Calculated properties

| Compound | Method | Remark | Result |
|---|---|---|---|
| adsorbed CH3N(CH2)CH3 on Co(0001) | rev-vdW-DF2 | - | shortest interfacial C–Co bond, adsorbate C to surface Co 2.14 Å; shortest interfacial N–Co bond, adsorbate N to surface Co 2.03 Å; r(C–N) within the adsorbate 1.47 Å |
| CH3N(CH)CH3 adsorbed on Al/Co-terminated CoAl(110) | rev-vdW-DF2 | some starts fell apart, so it may be short-lived | shortest interfacial C–Co bond, adsorbate C to surface Co 1.97 Å; shortest interfacial C–Al bond, adsorbate C to surface Al 2.31 Å; shortest interfacial N–Al bond, adsorbate N to surface Al 2.04 Å; longest carbon-nitrogen bond length in the adsorbate 1.51 Å |